Simulation summary

Pt<sub>7</sub>Ag (Fm-3m); PET-OMat-S (machine-learned potential); lowest q = 0 optical phonon frequency ν<sub>opt</sub> (minus sign if imaginary) 80.13 1/cm
TiSe2, sheet, +1.5% biaxial strain in its plane; GFN1-xTB (tight binding); lowest q = 0 optical phonon frequency ν<sub>opt</sub> (minus sign if imaginary) 141.6 1/cm